First-principles data

Task: estimate the r²SCAN+rVV10 result for La5RuTe2 (Pbam).
Answer: N(EF) including spin-orbit coupling 0.66 per eV per atom

Task: estimate the r²SCAN+U result for MnFeF5 (C2/c).
Answer: μ_Mn 4.14 μ_B and μ_Fe -4.04 μ_B

Task: estimate the DFT-r2SCAN result for Mn2Rh6B (Fm-3m).
Answer: bulk modulus B0 215 GPa

Q: What does r²SCAN+rVV10 shifted to the HSE06 gap give for P (P-3m1)?
A: The computed E_onset − Eg is 1.65 eV, the absorption threshold for vertical transitions at α = 10 μm⁻¹ is 2.80 eV, the direct optical absorption coefficient α at λ = 589 nm is 0.00 per μm and the theoretical maximum power conversion efficiency of a 0.5 μm thick solar cell from direct absorption is 2.8 %.

Q: What does r²SCAN+rVV10 give for TiGeTe4 (Cmc21)?
A: The average Bader charge of Ti is 1.46 e, the average Bader charge of Ge is 0.22 e and the average Bader charge of Te is -0.42 e.

Task: estimate the DFT-r2SCAN result for Ba2Ag2Al (C2/c).
Answer: bulk modulus B0 29 GPa

Task: estimate the DFT-r2SCAN result for LaCoGeSi2 (I4mm).
Answer: volume per atom 17.3 Å^3/atom

Task: estimate the r²SCAN shifted to the HSE06 gap result for Li3Ba2NbN4 (C2/c).
Answer: index of refraction at 3° to the a-axis for a wavelength of 589 nm 2.45, n(589 nm) nearly ⊥ ab 2.45 and refractive index along the b axis at 589 nm 2.50